Computed values

Q: What does RPBE give for D023 Al3Zr (I4/mmm) (D023 structure) (remark: not checked against measurements)?
A: The total Fermi surface area, summed over both spins is 15.6 Å⁻², the average Fermi velocity is 7.23 ×10⁵ m/s and the N(EF) is 0.262 states/(eV atom).

Task: estimate the TASK result for D022 TaAl3 (D022 structure) (remark: not checked against measurements).
Answer: total Fermi surface area, summed over both spins 4.81 Å⁻², average Fermi velocity 4.92 ×10⁵ m/s and N(EF) 0.157 states/(eV atom)

Q: What does DFT (r2SCAN) give for B2 AlIr (remark: not checked against measurements)?
A: The total Fermi surface area, summed over both spins is 12.7 Å⁻², the average Fermi velocity is 9.31 ×10⁵ m/s and the N(EF) is 0.181 states/(eV atom).

Task: estimate the DFT (r2SCAN) result for Ni2LuGe2 (I4/mmm) (remark: not checked against measurements).
Answer: total Fermi surface area, summed over both spins 28.6 Å⁻², average Fermi velocity 5.54 ×10⁵ m/s and N(EF) 0.604 states/(eV atom)